Calculated properties

1. iridium monosilicide (space group Pnma, no. 62), Re diffusing by the vacancy mechanism, substitutional on the Ir site, paired with an Ir vacancy, b < a < c setting: RPBE on r2SCAN geometries (remark: not checked against measurements; activation energies built on it missed their lab check) migration barrier (along [010]) 2.70 eV, upper bound on the migration barrier (in all three dimensions) 2.83 eV, top of the highest hop in which the guest moves (above the lowest guest-vacancy pair) 2.78 eV
2. ruthenium monosilicide (space group Pm3̄m, no. 221), Cd diffusing by the vacancy mechanism, substituting for Si, as a complex with a vacant Si site: optB86b-vdW on r2SCAN geometries (remark: not checked against measurements; activation energies built on it missed their lab check) migration barrier (in all three dimensions) 2.00 eV, top of the highest hop in which the guest moves (above the lowest guest-vacancy pair) 2.00 eV
3. RuTi (space group Pm-3m), Li migration by the vacancy mechanism, on Ru's site, paired with a vacancy of Ru: optB86b-vdW on r2SCAN geometries (remark: not checked against measurements; an upper bound; activation energies built on it missed their lab check) migration barrier (in all three dimensions) 4.03 eV, top of the highest hop in which the guest moves (above the lowest guest-vacancy pair) 2.54 eV
4. tantalum disilicide (space group P6₂22, no. 180), migration of the Sn interstitial: RPBE on r2SCAN geometries (remark: not checked against measurements) migration barrier (along [001]) 2.19 eV, upper bound on the migration barrier (in all three dimensions) 2.60 eV, solution energy at the highest saddle (against bulk Sn) 7.73 eV
5. Ta-vacancy hopping along the (0001) twin boundary in WC-type TaN: RPBE (remark: not checked against measurements) migration barrier (along [11-20]) 3.52 eV, migration barrier (along [-1100]) 3.52 eV, migration barrier in the easiest direction minus the bulk's 1.81 eV, migration barrier in the easiest direction minus the bulk's, plus the segregation energy 0.76 eV
6. ZrSi2 (space group Cmcm), Si migration by the vacancy mechanism, self-diffusion, axes c < a < b: PBEsol on r2SCAN geometries (remark: not checked against measurements; activation energies built on it missed their lab check) migration barrier (along [001]) 1.17 eV, upper bound on the migration barrier (in all three dimensions) 1.57 eV
7. Σ3 (111)[11̄0] symmetric tilt grain-boundary diffusion of the substitutional P–vacancy pair, vacancy on Al sites, in CsCl-type RhAl: RPBE (remark: not checked against measurements) migration barrier (along [1-10]) 1.46 eV, migration barrier (along [11-2]) 1.46 eV, migration barrier in the easiest direction minus the bulk's -0.67 eV, migration barrier in the easiest direction minus the bulk's, plus the segregation energy -2.32 eV
8. Mo3Si (space group Pm-3n), Mn migration by the vacancy mechanism, on Mo's site, paired with a vacancy of Mo: RPBE on r2SCAN geometries (remark: not checked against measurements; an upper bound; activation energies built on it missed their lab check) migration barrier (in all three dimensions) 2.21 eV, top of the highest hop in which the guest moves (above the lowest guest-vacancy pair) 1.78 eV
9. cobalt disilicide (space group Fm3̄m, no. 225), migration of the Os interstitial: RPBE on r2SCAN geometries (remark: not checked against measurements) migration barrier (in all three dimensions) 2.50 eV, solution energy at the highest saddle (against bulk Os) 2.91 eV
10. Os (space group P63/mmc), Ir migration by the vacancy mechanism, on Os's site, paired with a vacancy of Os: r²SCAN (remark: not checked against measurements) migration barrier (within the (001) plane) 3.25 eV, upper bound on the migration barrier (in all three dimensions) 3.41 eV, top of the highest hop in which the guest moves (above the lowest guest-vacancy pair) 3.02 eV, solute-vacancy binding energy (positive if they attract) 0.19 eV
11. tungsten disilicide (space group I4/mmm, no. 139), point defect v_W: GGA-PBEsol (remark: the same calculation in r2SCAN missed its lab check on diffusion in compounds) migration barrier (in the basal plane) 5.96 eV, migration barrier (along c) 7.48 eV
12. divanadium nitride (space group P3̄1m, no. 162), migration of the Ge interstitial: RPBE on r2SCAN geometries (remark: not checked against measurements) migration barrier (within the (001) plane) 1.87 eV, migration barrier (in all three dimensions) 2.55 eV, solution energy at the highest saddle (against bulk Ge) 6.63 eV
13. titanium nitride (space group Fm3̄m, no. 225), Os diffusing by the vacancy mechanism, substituting for N, as a complex with a vacant N site: optB86b-vdW on r2SCAN geometries (remark: not checked against measurements; activation energies built on it missed their lab check) migration barrier (in all three dimensions) 2.54 eV, top of the highest hop in which the guest moves (above the lowest guest-vacancy pair) 0.61 eV
14. titanium disilicide (space group Cmcm, no. 63), migration of the Re interstitial, lattice constants a < c < b: RPBE on r2SCAN geometries (remark: not checked against measurements) migration barrier (along [100]) 2.97 eV, migration barrier (within the (010) plane) 3.00 eV, upper bound on the migration barrier (in all three dimensions) 3.92 eV, solution energy at the highest saddle (against bulk Re) 5.41 eV
15. Al₃Ru₂ (space group I4/mmm, no. 139), Cu diffusing by the vacancy mechanism, substituting for Ru, as a complex with a vacant Ru site: optB86b-vdW on r2SCAN geometries (remark: not checked against measurements; an upper bound; activation energies built on it missed their lab check) migration barrier (within the (001) plane) 3.18 eV, upper bound on the migration barrier (in all three dimensions) 6.01 eV, top of the highest hop in which the guest moves (above the lowest guest-vacancy pair) 2.13 eV